First-principles data

When the CuInGa4Se8 (103) surface (space group P-42m) (outermost layer Se, subsurface Se and Ga, from the bulk band edges) is calculated with HSE, the electron affinity is 4.67 eV. When the Zr3SnO8 (100) surface (space group P-43m) (outermost layer 2 O, subsurface 2 Zr, from the bulk band edges) is calculated with r²SCAN, the electron affinity is 3.37 eV. When the (100) surface of BaUS3 (space group Pnma) (ending in 2 S over Ba, from the bulk band edges) is calculated with r2SCAN+rVV10, the electron affinity is 4.74 eV. When the CaReO4Cl·2H2O (110) surface (space group Cmcm) (outermost layer O, subsurface Cl, from the bulk band edges) is calculated with HSE, the electron affinity is 3.87 eV. When the CaBi2PdO6 (10-14) surface (space group R3) (outermost layer O, subsurface 2 O, from the bulk band edges) is calculated with r²SCAN, the electron affinity is 3.00 eV. When the Bi4MnS7 (31-1) surface (space group C2/m) (outermost layer S, subsurface Bi, from the bulk band edges) is calculated with r²SCAN, the electron affinity is 3.78 eV. When the Sr2Fe2OSe2F2 (001) surface (space group I4/mmm) (outermost layer a half layer of Se, subsurface Fe2O, from the bulk band edges) is calculated with HSE, the electron affinity is 3.94 eV. When the (110) surface of Mg(BF4)F (space group C2/c) (ending in half a plane of F over B, half a plane of F and 2 F, from the bulk band edges) is calculated with HSE, the electron affinity is 2.20 eV.